Ca2Pd4AgAs3 [P-4m2] by r2SCAN -> states at the Fermi level 0.51 per eV per atom
ScNiGe₂ [Immm, orthorhombic] by r2SCAN -> states at the Fermi level 0.39 per eV per atom
NbFe₂Pt₉ [P4/mmm, tetragonal] by r2SCAN -> states at the Fermi level 0.52 per eV per atom
La₈Au₂Ga [C2/m, monoclinic] by r2SCAN -> states at the Fermi level 0.86 per eV per atom
Co2RhPt9 [P4/mmm] by r2SCAN -> states at the Fermi level 0.91 per eV per atom
Gd₃Pt₂Tl₃ [P6̄2m, hexagonal] by r2SCAN -> states at the Fermi level 0.52 per eV per atom
La₃Te₅ [P6₃/mcm, hexagonal] by r2SCAN+rVV10 -> states at the Fermi level 0.058 per eV per atom
SrScIr₄ [F4̄3m, cubic] by r2SCAN -> states at the Fermi level 0.93 per eV per atom
La₅Ni₂Cu₅ [C2/m, monoclinic] by r2SCAN -> states at the Fermi level 0.76 per eV per atom
Sc2MgHfN [P4/mmm] by r2SCAN -> states at the Fermi level 0.40 per eV per atom
YZr2 [Cmcm] by r2SCAN -> states at the Fermi level 0.94 per eV per atom
Ca₂MgCu₃As₄ [P4̄m2, tetragonal] by r2SCAN -> states at the Fermi level 0.13 per eV per atom
SrP₂ [P2₁/m, monoclinic] by r2SCAN -> states at the Fermi level 0.20 per eV per atom
Ag₁₀In₆Ga [P3̄1m, trigonal] by r2SCAN -> states at the Fermi level 0.27 per eV per atom
La₃CuAu [Cmcm, orthorhombic] by r2SCAN -> states at the Fermi level 0.86 per eV per atom
Ti₅Sn₂N₃ [R3̄m, rhombohedral] by r2SCAN -> states at the Fermi level 0.67 per eV per atom
Ca₂Pd₄Zn₃ [Cmce, orthorhombic] by r2SCAN -> states at the Fermi level 0.31 per eV per atom
Ca₂Mg [Cmcm, orthorhombic] by r2SCAN -> states at the Fermi level 0.88 per eV per atom
YScRhIr [F-43m] by r2SCAN -> states at the Fermi level 0.31 per eV per atom
Hf₃Se₂ [I4/mmm, tetragonal] by r2SCAN+rVV10 -> states at the Fermi level 0.30 per eV per atom
Ge2SbS3 [P21/m] by r2SCAN+rVV10 -> states at the Fermi level 0.21 per eV per atom
CaNi₅Sn [Pnma, orthorhombic] by r2SCAN -> states at the Fermi level 0.83 per eV per atom
Ti₂ReB₂ [P4/mbm, tetragonal] by r2SCAN -> states at the Fermi level 0.21 per eV per atom
BaCu₆Te₆Se [P2, monoclinic] by r2SCAN -> states at the Fermi level 0.027 per eV per atom